Simulation summary

[r2SCAN+rVV10] SSi4Te(010) (space group P2/c, No. 13): surface energy γ = 0.2 J m⁻²
[RPBE] AuIn(101) (space group Pnma, No. 62): surface energy γ = 0.4 J m⁻²
[r2SCAN+rVV10] S3Sn4Te(001) (space group Pm, No. 6): surface energy γ = 0.3 J m⁻²
[r²SCAN] CeIrSi (space group P213), (210) surface: surface energy γ = 1.5 J m⁻²
[r²SCAN] HgIn4Se3 (space group Pmn21), (010) surface: surface energy γ = 0.2 J m⁻²
[r²SCAN] Cu2InSSe2(100) (space group C2/m, No. 12): surface energy γ = 0.2 J m⁻²
[r²SCAN] CuIn8Y2(100) (space group P4/mmm, No. 123): surface energy γ = 0.8 J m⁻²
[r²SCAN] barium thiocyanate (Ba(SCN)2) (space group C2/c, No. 15), (100)-oriented surface: surface energy γ = 0.2 J m⁻²
[r²SCAN] Mg3N4W(120) (space group Pmn2_1, No. 31): surface energy γ = 1.3 J m⁻²
[r²SCAN] MnCoB3 (space group Cmcm), (131) surface: surface energy γ = 1.9 J m⁻²
[r2SCAN+rVV10] ScSi2Zr2(100) (space group P4/mbm, No. 127): surface energy γ = 2.1 J m⁻²
[r²SCAN] BiNaSe2(10-17) (space group R-3m, No. 166): surface energy γ = 0.3 J m⁻²